OH-terminated SiO2(101) (α-cristobalite, single silanols, 4.9 OH nm⁻²), etch step (*O)3SiH + H2O(g) → (*O)3Si(OH) + H2(g) (H2O replacing H), cell area 1.63 nm²; HSE06-D3(BJ)//r2SCAN+rVV10 (remark: r2SCAN+rVV10 missed its lab check on barriers); E_act (adsorbed reactants → TS): 1.96 eV; ΔE‡ measured from the separated reactants: 1.24 eV; ΔE‡_rev (adsorbed products → TS): 2.34 eV
Cl/Si(001)-(2×1) with ε∥ = +3.0%, reaction H2(g) + Cl* → H* + HCl(g) (exchange with a surface group; the two bonds swap partners) at a surface Si atom, 2.51 nm² supercell; rev-vdW-DF2//r2SCAN+rVV10 (remark: not checked against measurements); barrier height referenced to the adsorbed state: 1.82 eV; apparent barrier referenced to separated reactants: 1.79 eV; ΔE‡_rev (adsorbed products): 1.14 eV